{"formula": "wurtzite CdS", "sg": "P6₃mc", "xc": "PBE0@PBE", "theoretical band gap Eg [eV]": 2.85, "expt.": "band gap = 2.42 eV (hexagonal)"}
{"formula": "Ga3AlAs2P2", "sg": "P1", "case": "Pb substituting for Ga (site 3 of 3), 1 in 12", "xc": "DFT-r2SCAN", "unit cell dimension a [angstrom]": 3.964, "lattice parameter b [angstrom]": 6.873, "c-axis lattice parameter [angstrom]": 6.890, "⟨dNN⟩ (dopant site, 4-fold coordination) [angstrom]": 2.725, "change in average atomic volume [%]": 2.753}
{"formula": "β-Ag₂Te", "case": "(001) face, slab thickness = 3.8 Å", "xc": "optB88-vdW", "remark": "doubtful", "work function Φ [eV]": 3.95}
{"formula": "WMoN₂", "sg": "P3m1", "case": "Mo_{W}⁰ center, 36-atom supercell", "xc": "DFT-r2SCAN", "mean density of states in a window of roughly ±0.4 eV centred on EF [states/eV per atom]": 0.648}